DFT results

r²SCAN molecular dynamics predicts that the recoil ejection of W from the surface of initially bare W(110), then modified (added O: 10.6 per nm²) (kick along the outward normal to the W atom, which has 10 W-W and 3 W-O bonds to the surface and lies 1.16 Å below the highest atom, 0.85 nm² cell at 0 K) (remark: not checked against measurements; the free atom's calculated spin isn't the real one's) has an estimated kinetic energy remaining in the outward motion of W once free of the surface, given a recoil of 17.97 eV of 1.49 eV.